Simulation summary

BaV₂P₂ [I4/mmm]
functional: r2SCAN meta-GGA
imaginary part of the dielectric constant due to interband transitions at 0.5 eV: 22
imaginary part of the dielectric constant due to interband transitions at 0.75 eV: 26
imaginary part of the dielectric constant due to interband transitions at 1 eV: 31
imaginary part of the dielectric constant due to interband transitions at 1.25 eV: 21
imaginary part of the dielectric constant due to interband transitions at 1.5 eV: 15
imaginary part of the dielectric constant due to interband transitions at 2 eV: 11

Au₂Zn₃Sn₂ [P6₃/mmc]
functional: r2SCAN meta-GGA
imaginary part of the dielectric constant due to interband transitions at 0.5 eV: 94
imaginary part of the dielectric constant due to interband transitions at 0.75 eV: 49
imaginary part of the dielectric constant due to interband transitions at 1 eV: 38
imaginary part of the dielectric constant due to interband transitions at 1.25 eV: 39
imaginary part of the dielectric constant due to interband transitions at 1.5 eV: 37
imaginary part of the dielectric constant due to interband transitions at 2 eV: 31

ScMg₃Zn₈ [P3m1]
functional: r2SCAN meta-GGA
imaginary part of the dielectric constant due to interband transitions at 3 eV: 16
imaginary part of the dielectric constant due to interband transitions at 5 eV: 3.7

LiMn₃S₄F₂ [P-3m1]
functional: r2SCAN+rVV10
imaginary part of the dielectric constant due to interband transitions at 0.5 eV: 3.5
imaginary part of the dielectric constant due to interband transitions at 0.75 eV: 7.8
imaginary part of the dielectric constant due to interband transitions at 1 eV: 5.1
imaginary part of the dielectric constant due to interband transitions at 1.25 eV: 3.5
imaginary part of the dielectric constant due to interband transitions at 1.5 eV: 5.5
imaginary part of the dielectric constant due to interband transitions at 2 eV: 6.1

LaPdPtAl [R3m]
functional: r2SCAN meta-GGA
imaginary part of the dielectric constant due to interband transitions at 3 eV: 12
imaginary part of the dielectric constant due to interband transitions at 5 eV: 6.6

AuTa₂S₆ [C2/m]
functional: r2SCAN+rVV10
imaginary part of the dielectric constant due to interband transitions at 3 eV: 7.7
imaginary part of the dielectric constant due to interband transitions at 5 eV: 9.2

NiCu₆Zn₁₂ [R-3]
functional: r2SCAN meta-GGA
imaginary part of the dielectric constant due to interband transitions at 3 eV: 13
imaginary part of the dielectric constant due to interband transitions at 5 eV: 5.6

TaCo2Pd [P4/mmm]
functional: r2SCAN meta-GGA
imaginary part of the dielectric constant due to interband transitions at 3 eV: 29
imaginary part of the dielectric constant due to interband transitions at 5 eV: 8.2

monoclinic Pt₃Si
functional: r2SCAN meta-GGA
imaginary part of the dielectric constant due to interband transitions at 3 eV: 16
imaginary part of the dielectric constant due to interband transitions at 5 eV: 9.1

Y2NiIrGa4 [Amm2]
functional: r2SCAN meta-GGA
imaginary part of the dielectric constant due to interband transitions at 3 eV: 13
imaginary part of the dielectric constant due to interband transitions at 5 eV: 9.1

Ti₆AsN₄ [Cmcm]
functional: r2SCAN meta-GGA
imaginary part of the dielectric constant due to interband transitions at 3 eV: 8.3
imaginary part of the dielectric constant due to interband transitions at 5 eV: 6.4

VMo₁₅ [Cmmm]
functional: r2SCAN meta-GGA
imaginary part of the dielectric constant due to interband transitions at 3 eV: 25
imaginary part of the dielectric constant due to interband transitions at 5 eV: 19